r2SCAN with spin–orbit coupling predicts that orthorhombic As2 Mn1 Na3 (space group Ibam) has a magnetic anisotropy constant of 0.86 MJ/m³, a magnetic anisotropy energy of 0.77 meV per magnetic atom, a magnetic anisotropy field of 6.7 T, a magnetic hardness parameter of 3.21, a bound on the energy product of 21 kJ/m³ and a spin magnetisation of 0.33 T.
r2SCAN with spin–orbit coupling gives orthorhombic Mn1 Rh1 Si1 (space group Pnma) a magnetic anisotropy constant of 0.26 MJ/m³, a magnetic anisotropy energy of 0.069 meV per magnetic atom, a magnetic anisotropy field of 0.62 T, a magnetic hardness parameter of 0.54, a bound on the energy product of 228 kJ/m³ and a spin magnetisation of 1.07 T.